First-principles data

1. SnZn$_2$O$_4$ (Pbam, #55), +0.5% biaxial strain in the (001) plane: PET-OMAD-S (machine-learned potential) cell volume per atom 11.6 Å³/atom
2. NbC (P$\bar{6}$m2, #187): PET-OMAD-S (machine-learned potential) ΔE relative to the B1 phase 369.8 meV per atom